Calculated properties

rev-vdW-DF2 run on C₆H₆* → CHCHCHCHCHCH* on Rh(100) (remark: not checked against measurements) finished: ΔE of reaction with adsorbates at infinite separation = 0.79 eV
r²SCAN+rVV10//rev-vdW-DF2 run on surface reaction Ir(CH₂CHCH₂)(CO)₃_ads → Ir(CH₂CHCH)(CO)₃_ads + H_ads on single-crystal Ir(111) (remark: this method puts whole depositions too far uphill; a bond is so stretched that an adsorbate may be little more than its pieces; a ligand is bound by another atom than usual) finished: ΔE of reaction with adsorbates at infinite separation = -0.03 eV